Computed values

compound & space group & system & method & remark & maximum zone-center phonon frequency (no LO-TO splitting) [cm⁻¹] \\
\hline
Be₂Si₂P₃As & No. 5 & - & PET-OMAD-S (machine-learned potential) & without LO-TO splitting & 596 \\
Sn₂Ru₃Nb₂ & No. 160 & - & PET-OMAD-S (machine-learned potential) & without LO-TO splitting & 237 \\
CaSrN₄ & No. 5 & - & PET-OMAD-S (machine-learned potential) & without LO-TO splitting & 1592 \\
C₆H₁₀N₂O₄ & No. 72 & at 1.5 GPa & HSE06+D3(BJ) & without LO-TO splitting & 3286 \\
ZnMgS₂ & No. 115 & +1.5% biaxial strain in the (001) plane, other dimensions held & HSE06 & without LO-TO splitting & 333 \\
VRbN₂ & No. 227 & - & PBEsol & without LO-TO splitting & 1071 \\
Ge₃Si & No. 11 & -2% biaxial strain in the (001) plane & PBEsol & without LO-TO splitting & 482 \\
Ni₂FeSb & No. 225 & - & PET-OMat-S (machine-learned potential) & not the ground state; without LO-TO splitting & 187 \\
Rh₂CrS₄ & No. 227 & - & PET-OMat-S (machine-learned potential) & without LO-TO splitting & 362 \\
Sn₂PdCu₄Ag & No. 25 & - & PET-OMat-S (machine-learned potential) & without LO-TO splitting & 199 \\
FrK2Ag3Sb2 & R-3m & - & PET-MAD-S 1.6 (machine-learned potential) & without LO-TO splitting & 197 \\
Sc₄TeS₂ & No. 63 & - & SevenNet-0 (machine-learned potential) & without LO-TO splitting & 329 \\
IrCoRhV & No. 47 & - & PBEsol & without LO-TO splitting & 246 \\
Mg₄As₂N & No. 139 & - & PET-OMat-S (machine-learned potential) & without LO-TO splitting & 574 \\
Zr₂HfSiO₈ & No. 71 & - & SevenNet-0+D3(BJ) (machine-learned potential) & without LO-TO splitting & 798 \\
AlTaNi2 & P4/mmm & - & PBEsol & without LO-TO splitting & 323 \\
Pt₉FeV₂ & No. 123 & - & PET-OMat-S (machine-learned potential) & without LO-TO splitting & 216 \\
Ta₄Hf₃N₇ & No. 12 & - & MACE-MPA-0 (machine-learned potential) & without LO-TO splitting & 574 \\
Ni2RhAl3 & P3m1 & - & PBEsol & without LO-TO splitting & 376 \\
AlFe₂Ti & No. 123 & -2.25% biaxial strain in the (100) plane, other dimensions held & r2SCAN & without LO-TO splitting & 379 \\
Cu₃RhTiHf & No. 99 & - & SevenNet-l3i5 (machine-learned potential) & without LO-TO splitting & 265 \\
CdNa₂GeO₄ & No. 82 & - & MACE-MPA-0 (machine-learned potential) & without LO-TO splitting & 685 \\
In2AlB2N5 & Cm & - & PET-MAD-S 1.6 (machine-learned potential) & without LO-TO splitting & 1048 \\
SnZn₄Au₅ & No. 123 & - & PET-OMat-S (machine-learned potential) & without LO-TO splitting & 147 \\
ZnIr₄Ca₂Si₃ & No. 115 & - & PBEsol & without LO-TO splitting & 463 \\
Hg₄SeS & No. 166 & - & MACE-MPA-0 (machine-learned potential) & without LO-TO splitting & 100 \\
MnRu5 & Amm2 & - & PET-OMat-S (machine-learned potential) & without LO-TO splitting & 246 \\
Ni₅Pt₂Co & No. 65 & - & EAM (force field) & without LO-TO splitting & 287 \\
MgSr₂I₆ & No. 12 & - & rev-vdW-DF2 & without LO-TO splitting & 211 \\
Fe₂MnCrZr₂ & No. 63 & - & r2SCAN & doubtful; without LO-TO splitting & 317 \\
NbAlCa₂O₆ & No. 12 & - & SevenNet-0 (machine-learned potential) & without LO-TO splitting & 816 \\
Sn₂Ga₄Ca₃ & No. 12 & - & PET-OMat-S (machine-learned potential) & without LO-TO splitting & 206 \\